At the r²SCAN with semicore states level, an In atom (bonded to 4 O at 2.02 to 2.17 Å) in reduced-density amorphous InGaZnO4 (ρ = 5.24 g cm⁻³) (melt-quench model no. 4, without defects) (remark: such values missed their lab check, which had only other elements; a learned potential made the glass) shows a ¹¹⁵In quadrupolar coupling constant C_Q of 369 MHz.

At the HSE06 on r²SCAN geometries level, an In atom (bonded to 5 O; 3.61 Å from the defect) at interstitial H (charge -1; as a hydroxyl; nearest metals In at 2.6 Å, In at 2.7 Å, In at 2.8 Å, In at 2.9 Å and In at 3.1 Å) in amorphous In-Ga oxide (In:Ga = 3:1) (remark: such values missed their lab check, which had only other elements; a learned potential made the glass; it may ionize in a larger cell; metals trap two of the electrons, and in HSE06 such forms are almost never as stable as charge +1; the sign means little, as η is near 1) shows a ¹¹⁵In quadrupolar coupling constant C_Q of 249 MHz.

At the r2SCAN level, an In atom (bonded to 4 O; to 5 O without the defect; 2.43 Å from the defect) at an O vacancy holding one H (charge +1; as H on metal; the missing O was bonded to 3 In; nearest metals In at 2.1 Å, In at 2.2 Å, In at 2.4 Å, In at 3.1 Å and In at 3.2 Å) in a-In–Ga–Zn–O with cation ratio In:Ga:Zn = 4:2:3 (remark: such values missed their lab check, which had only other elements; a learned potential made the glass) shows a ¹¹⁵In quadrupolar coupling constant C_Q of 196 MHz and an asymmetry parameter of the nuclear quadrupole interaction of 0.33.

According to HSE06 on r²SCAN geometries, an In atom (bonded to 5 O; 3.74 Å from the defect) at an O vacancy (charge 0; the missing O was bonded to 1 In, 1 Ga and 1 Zn; nearest metals Zn at 1.5 Å, Ga at 1.7 Å, In at 2.7 Å, Zn at 3.2 Å and Zn at 3.4 Å) in amorphous In-Ga-Zn oxide (In:Ga:Zn = 5:1:6) (remark: such values missed their lab check, which had only other elements; a learned potential made the glass; it may ionize in a larger cell) has a ¹¹⁵In quadrupolar coupling constant C_Q of -267 MHz.